DFT results

crystal & symmetry & case & functional & remark & theoretical direct band gap [eV] \\
\hline
GeSi2 & I41/amd & (110) surface, 5.5 Å film, hydrogen-capped & r2SCAN meta-GGA & doubtful: the cells may differ in a second way, such as a distortion that only some of them made, so their differences needn't come from the stated change & 2.217 \\
BiAgSrBa & F4̄3m, #216 & (1 1 0) surface, slab thickness = 11.5 Å & HSEsol & - & 0.551 \\
ordered SrAuP₀.₅As₀.₅ & P6̄m2, #187 & (112̄0) surface, slab thickness = 8.8 Å & r2SCAN meta-GGA & - & 0.692 \\
AlSiP₃ & Pnma, #62 & - & DFT-LDA & - & 1.180 \\
LiNaTe & P4/nmm, #129 & (1 0 0) surface, slab thickness = 6.7 Å & evGW0@r2SCAN & - & 4.114 \\
AlGa₂AsTe₃ & Cm, #8 & (0 1 0) surface, slab thickness = 10.2 Å & MS0 & - & 1.014 \\
SnPO3F & P21/c & sheet, 2 layers & TASK & - & 5.371 \\
CaHfO3 & R-3 & - & HLE17 & - & 5.622 \\
NaLiZnSe2 & C2/m & (010) surface, 8.1 Å film & HSE06 hybrid DFT & - & 2.799 \\
Zn5S4Se & I-4m2 & (100) surface, 5.7 Å film & HSE06 hybrid DFT & - & 3.362 \\
Mo₂WSe₃Te₃ & Cm, #8 & - & r2SCAN+D3(BJ) & - & 1.368 \\
TaAgRb₂S₄ & Fddd, #70 & - & DFT (PBEsol) & - & 2.503 \\